According to HSE06, a freestanding buckled arsenene monolayer with one adsorbed Cl atom (remark: such sites, shapes and spins missed their lab check) has a z(Cl) − z(outer atomic plane), charge state q = 0 of 2.09 Å, a Bader charge of the Cl atom in charge state 0 of -0.51 e, a spin magnetic moment per supercell, charge state -1 of 0.0 Bohr magnetons, a Cl–As bond length to the nearest neighbor (q = -1) of 2.87 Å, a z(Cl) − z(outer atomic plane), charge state q = -1 of 2.06 Å and a Bader charge of the Cl atom in charge state -1 of -0.68 e.

At the HSE06 level, a single Cl atom adsorbed on free-standing puckered SnS monolayer (remark: such sites, shapes and spins missed their lab check) shows a z(Cl) − z(outer atomic plane), charge state q = 0 of 2.32 Å, a Bader charge of the Cl atom in charge state 0 of -0.62 e, a spin magnetic moment per supercell, charge state -1 of 0.0 Bohr magnetons, a Cl–Sn bond length to the nearest neighbor (q = -1) of 2.50 Å, a z(Cl) − z(outer atomic plane), charge state q = -1 of 2.65 Å and a Bader charge of the Cl atom in charge state -1 of -0.72 e.